First-principles data

bare Mo(110), reaction Ru(tmm)(CO)3 → C7H5O3Ru* + H* (by C-H scission; Ru(tmm)(CO)3 = tricarbonyl(trimethylenemethane)ruthenium) at a full inhibitor layer of ethanol (bound by EtOH → C2H5O* + ½ H2; 5.9 per nm²), less one molecule per cell,, 1.54 nm² cell, gas at 10 Pa; transition-state theory on rev-vdW-DF2//r2SCAN+rVV10 (remark: not checked against measurements; a lower path may exist; assumes that the H is carried off; from a constrained structure, not a true saddle; the inhibitors move aside, over an unknown barrier; the reference layer relaxed to a lower form; the top may be a constrained point on the way into the layer; with estimated vibrations); log10(r_net / s⁻¹) per site at 150 °C, competing reactions neglected: -10.5; log10(r_net / s⁻¹) per site at 250 °C, competing reactions neglected: -8.8; log10(r_net / s⁻¹) per site at 350 °C, competing reactions neglected: -7.7
low quartz (SiO2), Mg–vacancy complex (Mg_Si–V_O), charge +1, spin 1/2, about C1 symmetry, nucleus: O with 1 Si at 1.67 Å and 1 Mg at 1.96 Å, with the most spin; PBEsol on HSE06 geometries (remark: HSE06, which gave the structure, may spread the hole too far); ¹⁷O isotropic hyperfine coupling constant: -18.5 MHz; ¹⁷O dipolar hyperfine coupling T (A∥ = a_iso + 2T): -81.9 MHz; ¹⁷O C_Q: -7.97 MHz; net unpaired spin inside the atomic Voronoi polyhedron: 0.557 electrons
polar orthorhombic ZrO2 (space group 29) with a cation-site Ce fraction of 6.25%, clamped to the polar phase's (001) plane at +1% biaxial strain, in its own lowest orientation, one quasi-random Zr30Ce2O64 cell; r²SCAN (remark: not checked against measurements); min(a_pc, b_pc, c_pc): 5.073 Å; middle pseudocubic lattice parameter: 5.149 Å; length of the longest pseudocubic cell edge: 5.358 Å
amorphous ternary oxide containing indium and gallium in a mole ratio of 1 to 5, O atom (bonded to 4 Ga at 1.87 to 2.15 Å), defect-free, quenched sample 1; r2SCAN with semicore states (remark: such values missed their lab check; a learned potential made the glass); ¹⁷O QCC (C_Q): 3.66 MHz
hydrogen interstitial (H_i) in a-In-Ga-Zn-O with In:Ga:Zn = 1:1:4, 156-atom sample no. 2, Fermi level at the conduction band minimum, against ½H2; HSE06 (relaxed in HSE06) (remark: a learned potential made the glass; not checked against measurements; includes a lasting rearrangement of the glass); ΔE_f of OH adjacent to two trapped electrons at its lowest-energy site (q = -1): 0.29 eV
a-HfO2 (6.7 OH/nm²), bis(cyclopentadienyl)dimethylhafnium adsorbed on a full inhibitor layer of (dimethylamino)trimethylsilane (bound by SiMe3(NMe2) + H* → SiC3H9* + C2H7N; 2.5 per nm²), 1.19 nm² cell; transition-state theory on rev-vdW-DF2//r2SCAN+rVV10 (remark: not checked against measurements; one patch of a glass that a learned potential made; with estimated vibrations); Arrhenius E_des for intact molecular desorption at 250 °C: 0.54 eV; log10 k_des (k_des in s⁻¹) for desorption of the intact molecule at 150 °C: 11.3; log10 k_des (k_des in s⁻¹) for desorption of the intact molecule at 250 °C: 12.6
wurtzite AlN with Li on 8.33% of the cation sites and Ta on 8.33% of the cation sites, stress-free, one quasi-random Al40Li4Ta4N48 cell; r²SCAN; stiffened longitudinal acoustic velocity along c: 8.39 km/s
adsorbed ClF3 on a hydroxylated wurtzite ZnO(10-10) slab with 3.0 terminal OH, 3.0 bridging OH and 3.0 H2O per square nanometre, coverage 0.75 per nm², reacted: split into OFCl (with O from the surface, unbound) and 2 × F (on Zn), 2 Cl-F bonds opened; ωB97M-V//r2SCAN+rVV10 (remark: not checked against measurements; other products may be lower); reactive adsorption energy from the gas (negative if exothermic): -2.68 eV
otherwise clean Si(001)-2×1 with one Sb atom in the nearest like top site not bonded to the site, reaction H* + H* → H2(g) (recombinative desorption) at neighbouring atoms of two dimers in one row (Si-H and Si-H), 2.36 nm² cell; HSE06-D3(BJ)//r2SCAN+rVV10 (remark: not checked against measurements; a bare dimer is flat rather than buckled in some state); reaction energy to the separated products: 1.94 eV; ΔE(ads. products), pre-desorption reaction energy: 2.12 eV
the reaction 7 AlH3(N(CH3)3)(g) + TiCl4(g) → Al3Ti(s) + 4 AlH2Cl(g) + 7 N(CH3)3(g) + 13/2 H2(g); ωB97M-V with measured sublimation enthalpies and rev-vdW-DF2's formation energy of the solid (remark: this method missed its lab check); ΔH_rxn(298 K): 2.01 eV
MgCl2 (10-14) surface, reaction Mg* + 2 Cl* + 2 PEt3(g) → Mg vacancy + MgCl2(PEt3)2(g) at a top Mg atom (originally bonded to 5 Cl), 1.56 nm² cell; rev-vdW-DF2//r2SCAN+rVV10 (remark: not checked against measurements); energy change of the overall reaction per etched atom: 0.93 eV
melt-quenched amorphous InGaZnO4 (quench rate 3 K/ps), O atom (bonded to 3 In and 1 Ga; 3.29 Å from the defect) at an O vacancy holding two H (charge 0; as two H on metals; the missing O was bonded to 2 In and 1 Ga; nearest metals Ga at 1.9 Å, In at 2.0 Å, In at 2.5 Å, Zn at 3.1 Å and Ga at 3.4 Å); r²SCAN (remark: such values missed their lab check; a learned potential made the glass); ¹⁷O QCC (C_Q): 4.25 MHz; η (EFG): 0.07